{"compound": "SrNd2Se4", "space_group": "I-42d", "method": "r2SCAN+rVV10", "E_f [eV per atom]": -2.27}
{"compound": "NiLaI", "space_group": "P-3m1", "method": "r2SCAN+rVV10", "volume [Å³ per atom]": 29.4}
{"compound": "ZrTi4N2", "space_group": "R-3m", "method": "DFT-r2SCAN", "density [g/cm^3]": 5.29, "formation energy ΔEcp relative to the most competing phases [meV per atom]": 102, "cohesive energy Ec [eV per atom]": 6.01, "Fermi-level density of states [per eV per atom]": 0.93}
{"compound": "OsPdAl2", "space_group": "P4/mmm", "system": "(001) surface", "method": "DFT-r2SCAN", "vacuum work function [eV]": 3.82}